formula	case	functional	length of the shortest bond between As and a carboxyl O of the ligand [Å]	maximum bond length d(As–O) to the ligand's carboxyl oxygen [Å]	As–O_oxo distance [Å]	As–OH bond length [Å]
aqueous [AsO(C2O4)(OH)]²⁻	distorted seesaw, singlet, ligand bound by 2 carboxyl O; ligand, in any protonation state: oxalate	B3LYP-D4/C-PCM with no outer waters	2.060	2.685	1.682	1.867